Computed values

At the CHGNet 0.3.0 (machine-learned potential) level, spinel CdCr2Se4 [Fd-3m] (+2% uniaxial strain along [111]) shows a strain energy of 1.229 meV/atom and an axial stress under uniaxial loading (tensile positive) of 0.915 GPa.